Calculated properties

At the PBE level, a neutral oxygen vacancy defect (Vac_O) (next to 6 Sr) in trigonal CaSr2O3 (P-3m1, no. 164) (-2.4% equibiaxial strain in (0001) ∥ cubic {111}, supercell size: 24 atoms) shows a mean radial displacement of the defect's first coordination shell (positive outward) of 0.040 Å and a maximum host-atom displacement of 0.042 Å. At the LDA level, tetragonal SnPb2Se3(100) (I4/mmm, no. 139) (film 6.4 angstroms in thickness) (remark: doubtful) shows a work function φ of 4.46 eV. According to HSEsol, monoclinic Ag3Na2Cl5(010) (C2/m, no. 12) (film 7.9 angstroms in thickness) has a theoretical min. direct gap of 3.389 eV. At the PBE+D3(BJ) level, hexagonal NbSe2 (niobium diselenide) (P6_3/mmc, no. 194) shows a density of electronic states g(E) within roughly 0.2 eV on either side of the Fermi level of 0.856 states/eV per atom. According to PBE, orthorhombic Ru2TaScSi2 (Pmn2_1, no. 31) has a density of electronic states g(E) within roughly 0.4 eV on either side of the Fermi level of 0.537 states/eV per atom. According to optB88-vdW, tetragonal ZrHfSr2O6(100) (I4/m, no. 87) (film 5.7 angstroms in thickness) has an ionization potential (IP) of 5.21 eV. According to PBE, a neutral Nb vacancy (3-fold site) in Ti2NbAlC2 (P3m1) (48-atom cell) has a mean radial displacement of the defect's first coordination shell (positive outward) of 0.017 Å and a maximum host-atom displacement of 0.056 Å. At the SCAN level, a neutral niobium vacancy defect (Vac_Nb) in trigonal NbTiB4 (P-3m1, no. 164) (54-atom supercell, elemental reference states) (remark: doubtful: it includes the strain energy of another functional's geometry) shows a defect formation energy of 2.06 eV.